| compound | space group | case | functional | calculated maximum gap around the Fermi energy [eV] | calculated E_LUMO − E_HOMO [eV] |
|---|---|---|---|---|---|
| HgGeF6 | R-3 | Ge_Hg^0 defect, supercell of 32 atoms | DFT-PBEsol | 2.252 | 2.252 |